We ran PBEsol on the band of the C-O stretch of CO bonded to Ru (the lower in wavenumber of 2 such; one mode per cell) at the reacting site after the step O-Ru(C5H5)(CO)2* + H2O → O-Ru(OH)(CO)2* + CpH (earlier: RuCpEt(CO)2 binds at O-H and loses Et as C2H6) on (101) surface of α-cristobalite SiO2 with 4.9 Q³ silanols/nm² (1.6 nm² cell) (remark: the product may have lower forms) and found that its avg. bond length (stretching bonds) is 1.155 Å.